Computed values

Formula	Space group	Functional	Calculated band gap [eV]
Mg$_{2}$InN	P6$_{3}$/mmc	r²SCAN	0.00
Ca$_{3}$B$_{2}$C$_{4}$N$_{4}$	C2/m	r²SCAN+rVV10	1.24
OsSbP	Pmn2$_{1}$	r²SCAN+rVV10	0.54
LiGaTeS	Pna2$_{1}$	HSE06	3.03
RbNaH2	R-3m	HSE06	3.96
Pb$_{2}$HgO$_{3}$	C2/c	HSE06	1.87
Sr$_{2}$H$_{3}$Br	P$\bar{3}$m1	evGW0	4.32
SrAg$_{2}$GeSe$_{4}$	I222	HSE06	0.79